transition-state theory on optB88-vdW//r²SCAN+rVV10 run on hydroxylated monoclinic ZrO2(-111), with 4.5 bridging OH per nm², carrying the product of O-H* + Mo(NMe2)4 → O-Mo(NMe2)3* + HNMe2, reaction Mo(NMe2)3* + H2 → MoH(NMe2)2* + HNMe2 (with further changes of bonds), 1.33 nm² cell, gas at 10 Pa (remark: not checked against measurements; a barrierless path may exist; a structure isn't fully relaxed; the precursor's own reaction is doubtful) finished: log10 of the reverse rate constant in s⁻¹ (250 °C) = 7.5
transition-state theory on r²SCAN+rVV10 run on bare ruthenium(0001), reaction RuO4 → RuO3* + O* at a full inhibitor layer of 1-octanethiol (bound by OctSH → C8H17S* + ½ H2; 5.7 per nm²), less one molecule per cell,, 1.57 nm² cell, gas at 10 Pa (remark: not checked against measurements; from a constrained structure, not a true saddle; the reference layer relaxed to a lower form; with estimated vibrations) finished: log10 of the reverse rate constant in s⁻¹ (250 °C) = 11.2, log10 of the forward rate per site in s⁻¹, ignoring the reverse reaction (250 °C) = 4.3
transition-state theory on optB88-vdW//r²SCAN+rVV10 run on amorphous SiO2 surface with an OH density of 4.1 nm⁻², reaction [C8H17O3P]H* + MoO2Cl2 → [C8H17O3P]MoO2Cl* + HCl at a full inhibitor layer of octylphosphonic acid (bound by OctPO3H2 + OH* → PC8H18O3* + H2O; 4.1 per nm²), 1.45 nm² cell, gas at 10 Pa (remark: not checked against measurements; a chelated product may be lower; an unconfirmed saddle; one patch of a glass that a learned potential made; the slab has a lower form; with estimated vibrations) finished: log10 of the reverse rate constant in s⁻¹ (400 °C) = 11.3
transition-state theory on rev-vdW-DF2//r²SCAN+rVV10 run on adsorbate-free (111) surface of CoSi2 whose outermost trilayer is Si-Co-Si, reaction C4H9S* → C4H9* + S* at a full inhibitor layer of butanethiol (bound by BuSH → C4H9S* + H*; 3.6 per nm²), 1.10 nm² cell (remark: r2SCAN+rVV10 missed its lab check on layers' densities and losses; the products may lie far above their lowest places; with estimated vibrations) finished: log10 of the reverse rate constant in s⁻¹ (250 °C) = -7.4
transition-state theory on HSE06-D3(BJ)//r²SCAN+rVV10 run on amorphous Al2O3 surface with an OH density of 7.2 nm⁻², reaction O-H* + SiMe2(NMe2)2 → O-SiMe2(NMe2)* + HNMe2 (SiMe2(NMe2)2 = bis(dimethylamino)dimethylsilane), 1.11 nm² cell, gas at 10 Pa (remark: r2SCAN+rVV10 missed its lab check on sticking probabilities; one patch of a glass that a learned potential made; the slab has a lower form) finished: log10 of the reverse rate constant in s⁻¹ (250 °C) = 0.6
transition-state theory on rev-vdW-DF2//r²SCAN+rVV10 run on bare tungsten(110), reaction [C2H5O]* + MoF6 → F* + [C2H5O]MoF5* at a full inhibitor layer of ethanol (bound by EtOH → C2H5O* + ½ H2; 6.7 per nm²), less one molecule per cell,, 1.48 nm² cell, gas at 10 Pa (remark: not checked against measurements; each molecule is taken to wait as the bound ion; from a constrained structure, not a true saddle; other bonds change too; the reference layer relaxed to a lower form; the top is only an upper limit; the top may be a constrained point on the way into the layer; with estimated vibrations) finished: log10 of the reverse rate constant in s⁻¹ (400 °C) = -0.7, log10 of the reaction probability per collision (400 °C) = -1.2
transition-state theory on r²SCAN+rVV10 run on bare TiN(100), reaction RuO4 → RuO3* + O* at a full inhibitor layer of 2,2,6,6-tetramethyl-3,5-heptanedione (enol) (bound by Hthd → C11H19O2* + ½ H2; 1.7 per nm²), less one molecule per cell,, 1.78 nm² cell, gas at 10 Pa (remark: not checked against measurements; from a constrained structure, not a true saddle; its electronic state is in doubt; other bonds change too; with estimated vibrations) finished: log10 of the reverse rate constant in s⁻¹ (250 °C) = -2.0, log10 of the reaction probability per collision (250 °C) = 0.0
transition-state theory on optB88-vdW//r²SCAN+rVV10 run on β-Si3N4(0001) with 6.0 OH and 6.0 NH per nm², carrying the product of O-H* + Mo(NMe2)4 → O-Mo(NMe2)3* + HNMe2, reaction Mo(NMe2)3* + H2 → MoH(NMe2)2* + HNMe2, 1.50 nm² cell, gas at 10 Pa (remark: not checked against measurements; the precursor's own reaction is doubtful; the slab has a lower form) finished: log10 of the reverse rate constant in s⁻¹ (250 °C) = 7.8, log10 of the reaction probability per collision (250 °C) = -14.3
transition-state theory on optB88-vdW//r²SCAN+rVV10 run on bare molybdenum(110), reaction MoCl5 → MoCl4* + Cl* at a full inhibitor layer of 1,3-diisopropylimidazol-2-ylidene (bound by IiPr → C9H15N2* + ½ H2; 2.0 per nm²), 1.54 nm² cell, gas at 10 Pa (remark: not checked against measurements; each molecule is taken to wait as the bound ion; from a constrained structure, not a true saddle; the reference layer relaxed to a lower form; with estimated vibrations) finished: log10 of the reverse rate constant in s⁻¹ (400 °C) = 11.7
transition-state theory on ωB97M-V//r²SCAN+rVV10 run on amorphous HfO2 with 6.7 F per nm², reaction Mo(CO)6 → Mo(CO)5* + CO, 1.19 nm² cell, gas at 10 Pa (remark: r2SCAN+rVV10 missed its lab check on sticking probabilities; one patch of a glass that a learned potential made; the slab has a lower form) finished: log10 of the reverse rate constant in s⁻¹ (250 °C) = 8.1, log10 of the reaction probability per collision (250 °C) = -10.7
transition-state theory on optB88-vdW//r²SCAN+rVV10 run on wurtzite CoO(0001) with 5.7 bridging OH per nm² (a model of native cobalt oxide), reaction O-H* + Ru(tmm)(CO)3 → O-Ru(CO)3(tmm·H)* (Ru(tmm)(CO)3 = tricarbonyl(trimethylenemethane)ruthenium) at a full inhibitor layer of butanethiol (bound by BuSH + OH* → C4H9S* + H2O; 5.7 per nm²), less one molecule per cell,, 1.40 nm² cell, gas at 10 Pa (remark: not checked against measurements; a higher saddle may lie on the way; from a constrained structure, not a true saddle; other bonds change too; this method nearly closes the oxide's gap; with estimated vibrations) finished: log10 of the reverse rate constant in s⁻¹ (250 °C) = -2.0
transition-state theory on rev-vdW-DF2//r²SCAN+rVV10 run on bare Cu(111), reaction C8H18O3P* + H2O → OctPO3H2 + OH* at a full inhibitor layer of octylphosphonic acid (bound by OctPO3H2 → PC8H18O3* + ½ H2; 5.4 per nm²), 1.48 nm² cell, gas at 10 Pa (remark: r2SCAN+rVV10 missed its lab check on layers' densities and losses; a higher saddle may lie on the way; an unconfirmed saddle; other bonds change too; with estimated vibrations) finished: log10 of the reverse rate constant in s⁻¹ (250 °C) = 13.0, log10 of the reaction probability per collision (250 °C) = -9.7
transition-state theory on r²SCAN+rVV10 run on OH-terminated wurtzite ZnO(0001) with a bridging hydroxyl density of 5.6 nm⁻², reaction C6H6N* + H* → aniline at a full inhibitor layer of aniline (bound by aniline + OH* → C6H6N* + H2O; 4.9 per nm²), 1.44 nm² cell (remark: this method missed its lab check on layers' densities and losses; the polar slab has an unscreened field) finished: log10 of the reverse rate constant in s⁻¹ (250 °C) = 5.9, Arrhenius activation energy of desorption of the gaseous product (250 °C) = 0.80 eV, log10 of the prefactor of desorption of the gaseous product in s⁻¹ (250 °C) = 17.8, log10 of the rate constant of desorption of the gaseous product in s⁻¹ (250 °C) = 10.1
transition-state theory on optB88-vdW//r²SCAN+rVV10 run on dimerized Si(100)-(2×1) slab bearing one NH2 per dimer along one side of the row and one H per dimer along the other, reaction MoOCl4 → MoCl4* + O*, 1.18 nm² cell, gas at 10 Pa (remark: r2SCAN+rVV10 missed its lab check on sticking probabilities; with estimated vibrations) finished: log10 of the reverse rate constant in s⁻¹ (250 °C) = -8.0, log10 of the reaction probability per collision (250 °C) = 0.0
transition-state theory on rev-vdW-DF2//r²SCAN+rVV10 run on bare Ir(111), reaction Ru(EtCp)2 → Ru(EtCp)* + EtCp* (Ru(EtCp)2 = bis(ethylcyclopentadienyl)ruthenium) at a full inhibitor layer of aniline (bound by aniline → aniline*; 1.3 per nm²), less one molecule per cell,, 1.59 nm² cell, gas at 10 Pa (remark: not checked against measurements; from a constrained structure, not a true saddle; with estimated vibrations) finished: log10 of the reverse rate constant in s⁻¹ (250 °C) = 4.5, log10 of the reaction probability per collision (250 °C) = 0.0
transition-state theory on optB88-vdW//r²SCAN+rVV10 run on bare cubic-phase TaN(100) with a distortion, reaction MoCl5 → MoCl4* + Cl* at a full inhibitor layer of 3-hexyne (bound by hexyne → C6H9* + ½ H2; 3.2 per nm²), 1.54 nm² cell, gas at 10 Pa (remark: not checked against measurements; each molecule is taken to wait as the bound ion; from a constrained structure, not a true saddle; its electronic state is in doubt; the ideal slab's distortion is peculiar to this cell; the inhibitors move aside, over an unknown barrier; the top may be a constrained point on the way into the layer; with estimated vibrations) finished: log10 of the reverse rate constant in s⁻¹ (400 °C) = 11.7
transition-state theory on optB88-vdW//r²SCAN+rVV10 run on bare cobalt(0001), reaction Mo(PhEt)2 → Mo(PhEt)* + PhEt* (Mo(PhEt)2 = bis(ethylbenzene)molybdenum), 1.47 nm² cell, gas at 10 Pa (remark: r2SCAN+rVV10 missed its lab check on sticking probabilities; from a constrained structure, not a true saddle; with estimated vibrations) finished: log10 of the reverse rate constant in s⁻¹ (250 °C) = 0.3
transition-state theory on r²SCAN+rVV10 run on bare NiSi(010), in the setting Pnma, whose b is the shortest axis, reaction Ru(dmbd)(CO)3 → C9H9O3Ru* + H* (by C-H scission; Ru(dmbd)(CO)3 = tricarbonyl(2,3-dimethylbutadiene)ruthenium), 1.13 nm² cell, gas at 10 Pa (remark: this method missed its lab check on sticking probabilities; a lower path may exist; a lower, reacted state exists; the slab has a lower form) finished: log10 of the reverse rate constant in s⁻¹ (250 °C) = 3.4, log10 of the reaction probability per collision (250 °C) = 0.0